Computed values

Within HSE06 on r2SCAN geometries, a Ga atom (bonded to 5 O; to 4 O without the defect; 2.70 Å from the defect) at interstitial H (charge +1; as a hydroxyl; nearest metals Zn at 2.2 Å, Zn at 2.4 Å, In at 2.5 Å, Ga at 2.7 Å and Ga at 2.8 Å) in InGaZnO4 in the amorphous state (remark: such values missed their lab check; a learned potential made the glass) is found to have a gallium-71 quadrupolar coupling C_Q of -10.0 MHz.